{"compound": "TlCl2Br", "space_group": "Cm", "system": "at 1.5 GPa", "method": "HSE06+D3", "lowest ω_opt(Γ) (< 0 if imaginary) [cm-1]": 34.80}
{"compound": "hexagonal NiZrSi", "space_group": "No. 186", "method": "GGA-PBEsol", "single-crystal elastic constant C33 [GPa]": 237.6, "single-crystal elastic constant C44 [GPa]": 119.3, "Drude plasma energy ħω_p averaged over directions [eV]": 1.953, "Drude plasma frequency for light polarized in the basal plane [eV]": 2.145, "c-axis Drude plasma frequency [eV]": 1.494, "mean ρ_0 × λ over crystal directions [10⁻¹⁶ Ω m²]": 41.72}
{"compound": "tetragonal AgMgCa₄", "space_group": "No. 123", "method": "MACE-MPA-0 (machine-learned potential)", "atomic volume [Å³ per atom]": 33.2}
{"compound": "1T-MnSe₂", "system": "(0001) biaxial strain, ε_∥ = +2.25%, ε_⊥ = 0", "method": "MS-PBEl", "electronic DOS in a window of about ±0.2 eV centered on the Fermi energy [states/eV per atom]": 0.227, "mean magnitude of the group velocity on the Fermi surface [10⁵ m/s]": 4.107, "spin polarization ratio near the Fermi energy [%]": 79.76, "max. atomic spin moment m_s [μB]": 3.355, "measured": "unstrained MnSe2 (cubic, Pa-3): ordered moment 5 μB (for Mn, 4.2 K)"}
{"compound": "tetragonal Al₂CO", "space_group": "No. 115", "method": "PET-OMAD-S (machine-learned potential)", "atomic volume [Å³ per atom]": 11.0}
{"compound": "trigonal PbSi₂CGe₂", "space_group": "No. 156", "method": "r2SCAN+rVV10", "formation energy from the elements [eV atom⁻¹]": 0.37}
{"compound": "Ir2ZnAl", "space_group": "Fm-3m", "method": "HSEsol", "theoretical band gap [eV]": 0.00}
{"compound": "rhombohedral Sn₂NaAgI₆", "space_group": "No. 146", "method": "r2SCAN+D3(BJ)", "theoretical lowest direct band-gap energy E_dir [eV]": 2.083}
{"compound": "orthorhombic NiCu₃La₆", "space_group": "No. 38", "system": "under uniaxial strain of +1% in the [010] direction, other dimensions fixed", "method": "GGA-PBEsol", "elastic strain energy [meV per atom]": 0.637, "σ (uniaxial, tension positive) [GPa]": 0.747}
{"compound": "Ca6Al3GaAs8", "space_group": "P1", "method": "GGA-PBEsol", "electron effective mass m* [mₑ]": 0.46}
{"compound": "tetragonal Al₄CuRh₂", "space_group": "No. 123", "method": "GGA-PBEsol", "electron-phonon resistivity at 300 K [μΩ·cm]": 13.6}
{"compound": "monoclinic AlZn₂AgS₃O", "space_group": "No. 8", "method": "LMBJ", "electron effective mass m* [mₑ]": 0.31}
{"compound": "trigonal MgBe₃S₃Se", "space_group": "No. 156", "method": "r2SCAN+SOC", "theoretical lowest direct band-gap energy E_dir [eV]": 3.993}
{"compound": "tetragonal BaO₂", "space_group": "No. 139", "system": "+3% shear, axes [001] and [110]", "method": "vdW-DF-cx", "theoretical lowest direct band-gap energy E_dir [eV]": 2.124}
{"compound": "Ni4TeS3", "space_group": "Pm", "system": "+0.75% uniaxial strain along [100]", "method": "r2SCAN+rVV10", "atomic volume [Å³ per atom]": 17.1}
{"compound": "orthorhombic Ag₃Ni₅", "space_group": "No. 65", "system": "with the lattice vectors of Pd₅Ag₃", "method": "PBEsol+SOC", "net magnetic moment μ [Bohr magnetons per atom]": 0.35}